Relaxed structures from a DFT study of H on N's site at the threading mixed (a+c) dislocation in AlN (P63mc)

They can include metastable forms and reference structures, such as a clean host or a free molecule. Learned potentials proposed many of the starting structures, and made any amorphous part.

The defect in the dipole's cell (Al336HN335, charge -1, net moment 1 μB), relaxed in r2SCAN:
672
Lattice="18.421 -18.8895 1.8583 18.7425 18.8895 -2.6399 0 0 9.9566" pbc="T T T"
N 21.304 8.987 -1.515
N 22.893 11.655 -1.524
Al 27.479 7.226 -1.393
N 19.828 11.709 -1.396
N 16.694 11.782 -1.44
Al 25.931 9.848 -1.254
Al 13.473 9.981 -1.2
N 18.514 14.437 -1.181
N 21.583 14.378 -1.242
N 15.351 14.587 -1.167
Al 24.428 7.2 -1.072
Al 26.068 4.561 -1.041
Al 15.097 7.227 -1.018
Al 22.868 9.869 -0.985
Al 24.461 12.518 -0.998
Al 18.245 7.23 -0.888
Al 21.358 7.204 -0.907
Al 16.634 9.949 -0.94
Al 19.775 9.904 -0.876
Al 15.118 12.711 -0.893
N 20.426 17.108 -0.916
N 17.358 17.194 -0.852
Al 27.903 1.986 -0.78
Al 16.824 4.529 -0.811
Al 19.949 4.525 -0.778
Al 23.031 4.514 -0.848
Al 21.407 12.572 -0.792
Al 24.842 1.834 -0.695
Al 18.297 12.618 -0.747
Al 34.526 1.033 -0.552
Al 31.396 1.212 -0.621
Al 18.671 1.826 -0.594
Al 21.759 1.818 -0.622
Al 29.59 -0.582 -0.506
Al 20.108 15.294 -0.518
Al 17.033 15.369 -0.483
Al 26.643 -0.835 -0.448
N 31.873 4.678 -0.261
Al 18.954 18.029 -0.19
Al 28.56 -3.536 -0.134
Al 9.446 0.455 -0.068
Al 33.407 3.704 -0.041
N 7.09 4.403 -0.018
Al 6.564 0.779 0.071
Al 3.512 0.871 0.098
Al 13.171 -3.681 0.24
Al 30.282 -6.123 0.309
N 8.817 7.071 0.269
Al 5.43 3.535 0.399
N 28.984 4.627 0.353
N 10.369 9.857 0.371
N 10.373 4.263 0.465
N 27.433 7.24 0.487
N 8.722 -4.674 0.649
Al 8.621 3.433 0.598
N 11.958 7.112 0.618
N 25.893 9.875 0.63
Al 11.759 -6.377 0.721
Al 7.182 6.196 0.685
N 13.509 9.963 0.72
N 7.17 -7.283 0.809
Al 30.557 3.859 0.772
N 26.053 4.545 0.841
N 24.41 7.203 0.815
N 13.672 4.416 0.947
Al 29.012 6.387 0.909
N 15.117 7.208 0.896
N 22.847 9.885 0.907
N 24.414 12.557 0.889
Al 10.247 -9.028 0.993
Al 10.274 -3.877 1.014
N 23.04 4.504 1.046
Al 10.358 6.124 1.014
N 18.26 7.221 1.016
N 21.359 7.202 0.989
N 16.655 9.945 0.969
N 19.774 9.91 1.024
N 15.164 12.725 1.015
N 27.942 1.929 1.11
N 16.846 4.506 1.098
N 19.966 4.512 1.122
Al 11.924 8.98 1.139
Al 27.465 8.996 1.057
N 21.378 12.598 1.105
Al 8.741 -6.421 1.219
N 5.834 -4.581 1.191
N 32.738 -1.512 1.17
N 24.865 1.813 1.206
N 18.293 12.634 1.159
N 34.525 1.087 1.348
N 31.416 1.389 1.277
N 12.498 1.615 1.321
N 15.599 1.77 1.302
N 18.691 1.808 1.308
N 21.779 1.803 1.279
Al 25.977 6.331 1.318
Al 13.49 11.826 1.29
N 26.649 -0.856 1.448
N 29.581 -0.577 1.374
Al 27.623 3.719 1.396
Al 13.548 6.269 1.394
Al 15.055 9.047 1.441
Al 24.403 8.977 1.385
N 20.081 15.333 1.379
N 17.061 15.401 1.406
N 7.805 -1.974 1.513
N 20.501 -0.904 1.506
N 23.578 -0.903 1.474
Al 12.154 3.447 1.526
Al 22.92 6.301 1.547
N 4.748 -1.837 1.636
N 11.317 -1.334 1.634
N 14.342 -0.991 1.63
N 17.422 -0.913 1.555
Al 24.611 3.62 1.634
Al 16.7 6.329 1.587
Al 19.827 6.318 1.632
Al 18.206 9.027 1.589
Al 21.323 8.99 1.566
Al 22.911 11.647 1.564
Al 16.675 11.742 1.628
N 22.321 -14.393 1.724
Al 7.393 -3.753 1.748
N 19.212 -3.611 1.733
N 22.292 -3.618 1.689
N 25.39 -3.602 1.709
Al 32.424 -3.298 1.686
Al 15.313 3.592 1.704
Al 21.54 3.611 1.741
Al 19.827 11.689 1.683
N 18.92 18.074 1.705
N 19.21 -14.333 1.759
N 20.907 -6.32 1.849
N 28.522 -3.529 1.79
Al 34.357 -0.726 1.776
N 9.417 0.485 1.795
Al 26.469 0.969 1.85
Al 18.44 3.622 1.763
N 33.382 3.794 1.831
Al 21.581 14.354 1.845
N 16.148 -14.27 1.929
N 24.063 -11.751 1.915
N 20.919 -11.69 1.876
N 22.522 -9.03 1.909
N 24.019 -6.334 1.856
N 16.155 -3.63 1.858
Al 31.332 -0.505 1.874
Al 23.363 0.911 1.91
Al 29.564 1.333 1.927
Al 18.529 14.402 1.907
Al 15.478 14.483 1.901
Al 18.864 -17.962 2.011
N 17.824 -11.646 1.991
N 25.661 -9.057 2.001
N 19.41 -8.994 1.954
N 17.821 -6.307 1.954
N 27.152 -6.302 1.975
Al 4.413 -3.645 2.014
N 6.571 0.817 1.96
Al 14.122 0.841 2.002
N 3.528 0.899 1.996
Al 17.188 0.905 1.977
Al 20.27 0.909 1.954
N 16.328 -8.979 2.14
N 13.144 -3.758 2.105
Al 22.078 -1.803 2.146
Al 25.167 -1.778 2.131
Al 28.269 -1.688 2.109
Al 33.032 2.015 2.106
Al 20.734 -15.293 2.244
N 14.764 -6.341 2.19
N 30.321 -6.242 2.235
Al 18.999 -1.799 2.189
Al 11.176 0.525 2.176
Al 17.362 17.149 2.232
Al 20.412 17.08 2.163
Al 17.668 -15.242 2.343
N 14.761 -11.607 2.273
Al 20.778 -4.509 2.348
Al 23.873 -4.51 2.338
Al 15.935 -1.82 2.275
Al 9.489 -1.482 2.341
Al 6.36 -1.018 2.3
N 5.45 3.568 2.306
Al 22.462 -12.622 2.426
Al 17.719 -4.505 2.443
Al 26.994 -4.457 2.41
Al 12.895 -1.968 2.397
Al 3.272 -0.921 2.378
Al 19.365 -12.578 2.47
Al 20.964 -9.906 2.504
Al 24.08 -9.944 2.525
N 13.256 -8.976 2.464
Al 19.382 -7.202 2.513
Al 22.474 -7.221 2.459
Al 25.601 -7.222 2.524
N 8.637 3.437 2.49
N 30.42 3.725 2.543
Al 17.886 -9.88 2.627
N 11.708 -6.346 2.599
N 7.204 6.209 2.593
Al 16.309 -12.536 2.672
N 11.719 -11.604 2.691
Al 27.218 -9.974 2.695
Al 16.33 -7.203 2.696
Al 28.744 -7.178 2.723
Al 14.708 -4.552 2.655
Al 30.071 -4.412 2.668
Al 8.199 1.596 2.656
Al 5.122 1.742 2.678
Al 2.047 1.808 2.704
N 10.147 -3.663 2.784
N 28.949 6.358 2.79
Al 14.83 -9.855 2.897
N 10.198 -9.002 2.874
Al 31.957 4.619 2.855
N 10.411 6.117 2.937
N 27.416 8.974 2.94
Al 13.287 -7.212 3.022
Al 7.093 4.369 3.046
Al 13.29 -12.486 3.07
N 8.686 -6.367 3.098
Al 11.702 -4.558 3.114
N 11.962 8.954 3.057
N 25.923 6.301 3.206
N 13.537 11.811 3.203
Al 11.78 -9.861 3.285
N 27.524 3.651 3.264
N 13.579 6.247 3.305
Al 8.788 7.069 3.331
N 24.365 8.961 3.274
N 12.138 3.451 3.419
N 22.881 6.279 3.442
N 15.083 9.034 3.353
Al 10.339 9.873 3.443
Al 10.258 -7.256 3.466
N 32.535 -3.23 3.546
N 24.546 3.583 3.527
Al 10.411 4.296 3.548
Al 29.082 4.609 3.468
N 16.701 6.312 3.493
N 19.805 6.301 3.534
N 18.209 9.023 3.495
N 21.305 8.986 3.463
N 22.894 11.655 3.454
N 16.7 11.754 3.545
N 7.294 -3.667 3.613
N 34.353 -0.666 3.648
N 15.294 3.568 3.611
N 21.493 3.581 3.641
Al 27.478 7.227 3.585
N 19.83 11.705 3.583
N 31.358 -0.519 3.732
N 18.408 3.595 3.668
Al 11.939 7.132 3.678
Al 25.93 9.849 3.724
N 21.585 14.377 3.739
Al 8.843 -4.632 3.767
N 23.312 0.876 3.812
N 26.42 0.934 3.754
N 29.534 1.281 3.819
Al 13.475 9.977 3.777
N 18.522 14.432 3.81
N 15.448 14.487 3.776
N 18.875 -17.93 3.912
Al 7.218 -7.267 3.906
N 4.353 -3.598 3.904
N 14.096 0.803 3.897
N 17.152 0.869 3.876
N 20.226 0.876 3.855
Al 26.066 4.562 3.938
Al 24.428 7.2 3.907
N 22.035 -1.834 4.047
N 25.129 -1.81 4.033
N 28.239 -1.715 4.009
N 33.03 2.06 3.992
Al 13.648 4.463 4.008
Al 15.097 7.224 3.96
Al 16.637 9.936 4.043
Al 22.868 9.87 3.994
Al 24.46 12.518 3.981
N 20.747 -15.266 4.145
N 18.955 -1.833 4.087
N 11.157 0.552 4.051
Al 23.03 4.514 4.131
Al 18.247 7.226 4.091
Al 21.358 7.203 4.071
Al 19.776 9.902 4.102
Al 15.133 12.689 4.104
N 20.426 17.106 4.064
N 17.357 17.169 4.134
N 17.67 -15.206 4.236
N 20.739 -4.534 4.246
N 23.836 -4.536 4.241
N 15.893 -1.861 4.171
Al 32.785 -1.519 4.19
N 9.433 -1.379 4.242
N 6.305 -0.962 4.202
Al 27.891 1.995 4.21
Al 16.824 4.528 4.168
Al 19.949 4.524 4.2
Al 18.296 12.613 4.228
Al 21.406 12.572 4.187
N 22.469 -12.602 4.327
Al 5.852 -4.604 4.289
N 17.671 -4.535 4.335
N 26.95 -4.487 4.315
N 12.875 -2.024 4.275
N 3.224 -0.872 4.276
Al 24.84 1.835 4.283
N 19.36 -12.558 4.365
N 20.952 -9.902 4.402
N 24.08 -9.945 4.431
N 19.351 -7.213 4.408
N 22.453 -7.233 4.36
N 25.592 -7.243 4.434
Al 34.532 1.039 4.441
Al 31.403 1.237 4.397
Al 12.5 1.685 4.392
Al 15.583 1.802 4.377
Al 18.67 1.826 4.384
Al 21.758 1.818 4.356
N 17.86 -9.873 4.519
N 14.643 -4.589 4.538
N 30.017 -4.484 4.505
Al 26.644 -0.834 4.529
Al 29.596 -0.562 4.457
N 8.149 1.66 4.547
Al 17.001 15.344 4.492
Al 20.105 15.292 4.461
Al 17.394 -17.01 4.646
N 16.291 -12.508 4.557
N 27.233 -9.996 4.609
N 16.283 -7.217 4.583
N 28.743 -7.229 4.635
Al 7.753 -2.047 4.614
Al 17.409 -0.889 4.633
Al 20.485 -0.888 4.584
Al 23.565 -0.886 4.554
N 5.083 1.789 4.576
N 2.007 1.852 4.601
Al 4.722 -1.868 4.715
Al 11.29 -1.211 4.731
Al 14.331 -0.947 4.707
N 31.872 4.686 4.721
Al 19.247 -14.364 4.843
Al 22.343 -14.419 4.8
N 14.789 -9.859 4.782
Al 19.202 -3.594 4.814
Al 22.276 -3.604 4.766
Al 25.37 -3.585 4.786
Al 18.943 18.021 4.782
N 13.245 -12.493 4.948
N 13.228 -7.239 4.905
Al 20.904 -6.308 4.927
Al 24.008 -6.319 4.929
Al 16.157 -3.604 4.944
Al 28.504 -3.528 4.886
Al 9.446 0.455 4.91
Al 33.408 3.714 4.94
Al 16.208 -14.303 5.022
Al 24.059 -11.758 4.985
Al 20.936 -11.7 4.955
Al 19.424 -8.991 5.036
Al 22.521 -9.025 4.984
Al 17.829 -6.294 5.038
Al 27.138 -6.28 5.037
N 11.614 -4.637 4.981
Al 6.565 0.779 5.05
N 7.09 4.402 4.96
Al 17.861 -11.657 5.078
Al 25.646 -9.049 5.069
Al 3.514 0.871 5.077
N 11.731 -9.881 5.166
Al 16.357 -8.976 5.23
Al 13.171 -3.682 5.218
N 8.816 7.069 5.247
N 10.199 -7.286 5.345
Al 14.786 -6.321 5.284
Al 30.255 -6.177 5.316
N 28.971 4.635 5.33
Al 14.816 -11.625 5.367
Al 5.43 3.535 5.378
N 10.373 4.262 5.444
N 10.362 9.854 5.355
N 27.43 7.244 5.465
Al 13.3 -8.988 5.559
N 8.722 -4.673 5.628
Al 8.621 3.433 5.577
N 11.958 7.111 5.596
N 25.891 9.876 5.609
Al 11.759 -6.377 5.699
Al 30.544 3.885 5.75
Al 7.181 6.195 5.663
N 13.51 9.962 5.696
Al 11.776 -11.629 5.79
N 7.17 -7.283 5.787
Al 32.139 -3.501 5.811
N 26.054 4.543 5.821
N 24.409 7.204 5.794
N 13.672 4.416 5.925
Al 29.006 6.392 5.888
N 15.117 7.21 5.875
N 22.845 9.886 5.886
N 24.411 12.558 5.868
Al 10.247 -9.027 5.971
Al 10.273 -3.877 5.993
N 23.04 4.504 6.024
Al 10.357 6.123 5.993
N 18.258 7.226 5.996
N 21.358 7.204 5.968
Al 27.463 8.999 6.036
N 19.771 9.914 6.002
N 16.646 9.959 5.953
N 15.127 12.771 6.03
N 32.724 -1.609 6.08
N 27.945 1.923 6.098
N 16.846 4.507 6.076
N 19.966 4.513 6.101
Al 11.922 8.98 6.115
N 18.282 12.639 6.133
N 21.373 12.6 6.084
Al 8.741 -6.421 6.198
N 5.835 -4.581 6.169
N 24.864 1.813 6.184
N 29.582 -0.601 6.338
N 34.525 1.051 6.337
N 31.433 1.333 6.29
N 12.498 1.615 6.3
N 15.599 1.77 6.28
N 18.691 1.808 6.287
N 21.779 1.803 6.257
Al 25.976 6.331 6.297
Al 13.459 11.825 6.267
N 26.647 -0.856 6.425
Al 27.624 3.715 6.381
Al 13.548 6.27 6.373
Al 15.052 9.049 6.422
Al 24.401 8.977 6.363
N 20.056 15.334 6.36
N 16.985 15.401 6.402
N 17.364 -16.962 6.541
N 7.805 -1.974 6.492
N 17.422 -0.913 6.533
N 20.501 -0.904 6.484
N 23.578 -0.904 6.453
Al 12.154 3.447 6.505
Al 22.919 6.302 6.525
Al 21.32 8.992 6.545
Al 22.907 11.649 6.543
N 4.749 -1.837 6.615
N 11.317 -1.334 6.613
N 14.342 -0.991 6.609
Al 24.61 3.619 6.612
Al 16.7 6.331 6.566
Al 19.825 6.321 6.611
Al 18.201 9.034 6.568
Al 16.662 11.767 6.61
N 22.322 -14.392 6.703
N 19.211 -14.331 6.737
Al 7.393 -3.753 6.727
N 19.212 -3.611 6.712
N 22.291 -3.619 6.668
N 25.388 -3.605 6.69
Al 34.304 -0.79 6.722
Al 15.313 3.593 6.682
Al 18.44 3.622 6.742
Al 21.54 3.611 6.72
Al 19.819 11.694 6.66
N 18.909 18.074 6.679
N 20.906 -6.32 6.828
N 24.017 -6.335 6.834
N 16.155 -3.63 6.836
N 28.503 -3.518 6.776
Al 31.341 -0.622 6.836
N 9.417 0.485 6.773
Al 26.467 0.967 6.83
N 33.385 3.78 6.809
Al 21.566 14.357 6.822
N 16.15 -14.264 6.908
N 24.062 -11.752 6.893
N 20.92 -11.69 6.854
N 19.41 -8.994 6.933
N 22.522 -9.031 6.887
N 17.821 -6.307 6.932
N 27.149 -6.305 6.95
N 6.571 0.817 6.939
Al 20.27 0.909 6.932
Al 23.363 0.91 6.888
Al 29.578 1.285 6.89
Al 18.492 14.405 6.875
Al 15.37 14.55 6.875
Al 18.866 -17.962 6.99
N 17.825 -11.644 6.97
N 25.659 -9.058 6.979
Al 4.413 -3.645 6.993
Al 14.122 0.841 6.98
N 3.528 0.899 6.975
Al 17.188 0.905 6.955
N 16.329 -8.978 7.118
N 13.143 -3.758 7.084
Al 22.078 -1.803 7.124
Al 25.167 -1.781 7.109
Al 28.265 -1.692 7.093
Al 33.037 1.992 7.076
Al 20.403 17.082 7.139
Al 20.734 -15.293 7.223
N 14.764 -6.341 7.168
N 30.303 -6.282 7.219
Al 18.999 -1.799 7.167
Al 11.176 0.525 7.155
Al 17.353 17.158 7.203
Al 17.669 -15.239 7.324
N 14.761 -11.604 7.251
Al 20.778 -4.51 7.326
Al 23.874 -4.511 7.317
Al 15.935 -1.82 7.253
Al 9.489 -1.481 7.32
Al 6.359 -1.018 7.279
N 5.45 3.568 7.284
Al 19.366 -12.577 7.449
Al 22.462 -12.622 7.404
N 13.256 -8.975 7.443
Al 22.473 -7.221 7.437
Al 17.719 -4.504 7.421
Al 27.007 -4.459 7.395
Al 12.895 -1.968 7.376
Al 3.27 -0.921 7.356
Al 20.964 -9.906 7.482
Al 24.079 -9.944 7.503
Al 19.382 -7.201 7.491
Al 25.601 -7.222 7.501
Al 30.216 -4.367 7.547
N 8.637 3.437 7.469
N 30.423 3.725 7.516
Al 17.886 -9.879 7.606
N 11.707 -6.346 7.578
Al 14.707 -4.551 7.633
Al 8.199 1.597 7.635
N 7.204 6.21 7.571
Al 16.309 -12.532 7.651
N 11.716 -11.601 7.67
Al 27.215 -9.976 7.675
Al 16.33 -7.202 7.674
Al 28.737 -7.175 7.714
Al 5.122 1.742 7.656
Al 2.045 1.806 7.681
N 10.145 -3.663 7.763
Al 31.963 4.611 7.83
N 28.95 6.357 7.769
Al 14.83 -9.853 7.876
N 10.196 -9.001 7.852
N 10.411 6.119 7.915
N 27.416 8.974 7.919
Al 13.289 -12.479 8.05
Al 13.287 -7.212 8
Al 7.094 4.369 8.024
N 11.963 8.957 8.033
N 8.684 -6.366 8.076
Al 11.701 -4.558 8.092
N 27.529 3.649 8.248
N 25.924 6.3 8.184
N 13.533 11.811 8.184
Al 11.778 -9.859 8.264
N 13.58 6.248 8.283
Al 8.79 7.071 8.31
N 15.082 9.039 8.333
N 24.365 8.961 8.253
Al 10.257 -7.255 8.444
N 12.138 3.451 8.397
Al 29.088 4.608 8.448
N 22.88 6.279 8.421
Al 10.344 9.882 8.417
H 32.709 -3.052 8.547
N 24.547 3.583 8.505
Al 10.411 4.297 8.526
N 16.7 6.314 8.471
N 19.804 6.303 8.512
N 18.206 9.031 8.472
N 7.291 -3.667 8.592
N 34.315 -0.695 8.624
N 15.294 3.568 8.589
N 18.408 3.596 8.646
N 21.493 3.582 8.619
Al 8.841 -4.631 8.746
N 31.347 -0.611 8.716
N 26.422 0.932 8.733
Al 11.939 7.135 8.656
N 20.226 0.876 8.833
N 23.313 0.876 8.79
N 29.541 1.246 8.783
N 18.875 -17.936 8.889
Al 7.216 -7.265 8.885
N 4.344 -3.597 8.883
N 14.096 0.804 8.875
N 17.152 0.87 8.855
N 22.035 -1.834 9.025
N 25.129 -1.81 9.012
N 28.234 -1.718 8.996
N 11.156 0.553 9.029
N 33.025 2.042 8.959
Al 13.648 4.464 8.986
N 20.747 -15.268 9.124
N 15.893 -1.86 9.149
N 18.956 -1.833 9.066
N 17.67 -15.215 9.215
N 20.741 -4.534 9.224
N 23.843 -4.536 9.221
N 9.432 -1.379 9.22
N 6.302 -0.962 9.18
N 19.36 -12.56 9.344
N 22.469 -12.603 9.306
N 22.454 -7.233 9.339
Al 5.846 -4.603 9.268
N 17.672 -4.535 9.314
N 26.971 -4.487 9.302
N 12.875 -2.024 9.254
Al 32.787 -1.518 9.271
N 3.218 -0.872 9.255
N 20.952 -9.902 9.381
N 24.081 -9.944 9.409
N 19.351 -7.213 9.386
N 25.594 -7.241 9.412
N 30.096 -4.447 9.416
Al 12.5 1.685 9.37
Al 15.583 1.802 9.355
N 16.291 -12.512 9.536
N 17.86 -9.874 9.497
N 14.643 -4.589 9.516
Al 23.566 -0.887 9.531
N 8.149 1.66 9.525
Al 17.39 -17.025 9.619
N 27.235 -9.992 9.59
N 16.283 -7.217 9.562
N 28.751 -7.211 9.627
Al 7.751 -2.046 9.592
Al 17.409 -0.888 9.611
Al 20.485 -0.888 9.562
N 5.082 1.789 9.554
N 2.005 1.851 9.579
Al 22.28 -3.604 9.744
Al 4.718 -1.868 9.693
Al 11.289 -1.211 9.709
Al 14.331 -0.947 9.685
Al 19.246 -14.367 9.82
Al 22.342 -14.42 9.778
N 14.789 -9.861 9.761
Al 19.204 -3.594 9.792
Al 25.382 -3.586 9.761
N 13.247 -12.496 9.926
Al 20.935 -11.701 9.933
N 13.228 -7.24 9.884
Al 20.904 -6.308 9.906
Al 24.009 -6.319 9.907
Al 16.157 -3.604 9.922
Al 16.208 -14.309 9.999
Al 24.059 -11.758 9.963
Al 19.424 -8.991 10.015
Al 22.521 -9.025 9.962
Al 25.646 -9.047 10.048
Al 17.83 -6.294 10.017
Al 27.14 -6.277 10.019
N 11.615 -4.638 9.96
Al 17.86 -11.659 10.057
N 11.731 -9.882 10.145
Al 16.357 -8.977 10.208
Al 14.817 -11.627 10.346
N 10.199 -7.286 10.323
Al 14.787 -6.321 10.263
Al 13.3 -8.988 10.538
Al 11.778 -11.631 10.768
N 17.36 -16.969 11.516
